Calculated properties

We ran DD-PBE0 on HSE06 geometries on the (v_Si–S_Si) defect complex in diamond cubic Si (charge state -1, total spin 1/2, point group approx. Cs) (remark: sensitive to the k-mesh) and found that its net spin on all the S atoms is 0.01 electrons and its net spin on all the Si atoms is 0.99 electrons.